{"compound": "SnGeSi8", "space_group": "P1", "system": "neutral Si interstitial, 30-atom cell, from the pure elements", "method": "TM", "remark": "doubtful: it includes the strain energy of another functional's geometry", "formation energy [eV]": 2.94}
{"compound": "YSc₂AlC (yttrium scandium aluminum carbide)", "space_group": "#123", "system": "neutral Y on the Al site, 30-atom supercell, referenced to the pure elements", "method": "BEEF-vdW", "remark": "doubtful: it includes the strain energy of another functional's geometry", "formation energy [eV]": 3.26}
{"compound": "Au3TaSe3S", "space_group": "R3m", "method": "PET-OMat-S (machine-learned potential)", "bulk modulus [GPa]": 28}
{"compound": "CoTl2GeO6", "space_group": "R3", "system": "Pb substituting for Ge, 1 in 4", "method": "r2SCAN meta-GGA", "lattice constant a [Å]": 5.451, "lattice constant c [Å]": 13.83, "mean distance from the doped site to its 6 nearest neighbours [Å]": 2.171, "change in volume per atom [%]": 4.247}
{"compound": "NbSn2S4Se2", "space_group": "C2/m", "system": "sheet, 3 layers", "method": "rVV10", "cleavage energy [J/m2]": 0.36}
{"compound": "MgLaRhGe₂ (magnesium lanthanum rhodium germanide)", "space_group": "#119", "system": "(100) face, film thickness 8.3 Å", "method": "HSE06 hybrid DFT", "density of states within about 0.2 eV of the Fermi level [states/eV per atom]": 0.416}
{"compound": "AuCu2GaS4", "space_group": "I-42m", "method": "HSE06 hybrid DFT", "density of states within about 0.4 eV of the Fermi level [states/eV per atom]": 0.475}
{"compound": "Sc2FeAg", "space_group": "P4/mmm", "system": "(110) surface, 4.4 Å film", "method": "DFT (PBEsol)", "remark": "doubtful", "surface energy [J/m2]": 1.37}
{"compound": "Ca-Ag compound Ca₃Ag₈", "space_group": "#229", "system": "Sr on the Ca site, x_Sr = 8.33%", "method": "SCAN+rVV10", "computed gap between filled and empty levels [eV]": 0.000}
{"compound": "Sc₄Sb₃Te", "space_group": "#65", "method": "PET-OMat-S (machine-learned potential)", "formation energy [eV/atom]": -1.00}
{"compound": "Ti-Nb-Mo-Al compound Ti₃NbMoAl₃", "space_group": "#99", "system": "Ge on the Al site (next to 4 Al, 4 Nb and 4 Ti), substituted fraction x = 1/12", "method": "DFT (PBEsol)", "substitution energy [eV]": -0.73}
{"compound": "MgSc₂ZrO (magnesium scandium zirconium oxide)", "space_group": "#123", "system": "neutral missing Zr atom, calculated in a cell of 40 atoms", "method": "r2SCAN+SOC", "density of states within about 0.4 eV of the Fermi level [states/eV per atom]": 0.661}
{"compound": "Na₂UI₆ (sodium uranium iodide)", "space_group": "#148", "system": "nanosheet, 1-layer-thick film", "method": "r2SCAN+D3(BJ)", "remark": "doubtful: the reference from which the result counts may be unsound", "cleavage energy [J/m2]": 0.10}
{"compound": "Zr₃NbN₄ (zirconium niobium nitride)", "space_group": "#166", "method": "HSE06 hybrid DFT", "computed band gap [eV]": 0.00}
{"compound": "Ca-Mg-Ag compound CaMg₅Ag₂", "space_group": "#71", "system": "(100) face, film thickness 5.4 Å", "method": "r2SCAN meta-GGA", "mean distance to the nearest neighbour [Å]": 2.872, "distance between the film's outermost nuclei [Å]": 4.303, "shortest distance between two atoms [Å]": 2.804}
{"compound": "CsAuClF₂", "space_group": "#12", "system": "(100) face, film thickness 9.4 Å", "method": "r2SCAN+SOC", "surface energy [J/m2]": 0.21}
{"compound": "Mo-Cu-Al compound Mo₅CuAl₂", "space_group": "#115", "method": "r2SCAN meta-GGA", "computed band gap [eV]": 0.00}
{"compound": "La-Y-Cu compound La₄YCu₅", "space_group": "#123", "method": "PET-OMat-S (machine-learned potential)", "remark": "without LO-TO splitting", "highest zone-center phonon frequency [cm-1]": 143}
{"compound": "YZrB₄ (yttrium zirconium boride)", "space_group": "#191", "method": "DFT-LDA", "density of states within about 0.4 eV of the Fermi level [states/eV per atom]": 0.244}
{"compound": "lanthanum orthoantimonate", "space_group": "#15", "method": "HISS", "computed smallest direct gap [eV]": 5.188}
{"compound": "Cu-In-Sn-Bi compound Cu₄In₂SnBi", "space_group": "#25", "method": "DFT (PBEsol)", "volume [Å³/atom]": 18.7}
{"compound": "SrGeF6", "space_group": "R-3m", "method": "HSEsol", "computed smallest direct gap [eV]": 8.130, "hole mass (harmonic mean over directions) [m_e]": 2.728}
{"compound": "CsLuTe2", "space_group": "R-3m", "system": "(11-20) surface, 4.4 Å film", "method": "HSE06 hybrid DFT", "electron affinity [eV]": 2.24}
{"compound": "TaCrB₄ (tantalum chromium boride)", "space_group": "#191", "system": "(11-20) face, film thickness 4.6 Å", "method": "PBEsol+DMFT", "largest lasting moment of a d shell in the paramagnet [μB]": 0.236, "largest instantaneous moment of a d shell [μB]": 1.933, "mass enhancement of the quasiparticles": 1.167}